{"formula": "β-WB", "sg": "Cmcm", "xc": "PBEsol", "E_form [eV atom⁻¹]": -0.42, "experiment": "WB (I41/amd): formation enthalpy = -0.369 eV/atom (298 K)"}
{"formula": "tetragonal PrBi2O4Cl", "sg": "P4/mmm", "xc": "MACE-MPA-0 (machine-learned potential)", "E_form [eV atom⁻¹]": -2.14}
{"formula": "tetragonal Sr2Mn2ZnSb3", "sg": "I4mm", "xc": "SevenNet-0 (machine-learned potential)", "E_form [eV atom⁻¹]": -0.31}
{"formula": "trigonal MgHgO2", "sg": "P3m1", "xc": "WC", "remark": "doubtful: it includes the strain energy of another functional's geometry", "E_form [eV atom⁻¹]": -1.40}
{"formula": "CuAu-ordered InGaSb2", "sg": "P-4m2", "xc": "PBEsol", "E_form [eV atom⁻¹]": -0.08}
{"formula": "NaLiNb2O6", "sg": "R32", "xc": "SevenNet-0 (machine-learned potential)", "E_form [eV atom⁻¹]": -2.44}
{"formula": "monoclinic LaYTa2O8", "sg": "C2", "xc": "SevenNet-l3i5 (machine-learned potential)", "E_form [eV atom⁻¹]": -3.24}
{"formula": "PbSb2O6", "sg": "R3", "xc": "r2SCAN+rVV10", "E_form [eV atom⁻¹]": -1.33}